Calculations on an interstitial H defect in the near-interface region of an amorphous HfO2/monolayer WS2 stack (5.6 Å into the amorphous HfO2 from interface 2, bonded to 1 O at charge +1, bonded to 3 Hf at charge -1) with HISS (remark: one site in one model; shallow levels aren't counted; its depth differs with its charge) yield an energetically favored charge state across the whole bandgap of monolayer (ML) WS2 of 1 e.